First-principles data

Within HSE, Ti3W3Al2C4 [P3m1] (remark: doubtful: it includes the strain energy of another functional's geometry) is found to have a ΔH<sub>f</sub> of -0.58 eV per atom.
CaMgPd6 [P4/mmm] was studied in r²SCAN, where its ΔH<sub>f</sub> equals -0.49 eV per atom.